{"compound": "TlNbO3", "space_group": "Fd-3m", "method": "r²SCAN", "formation energy [eV atom⁻¹]": -2.3}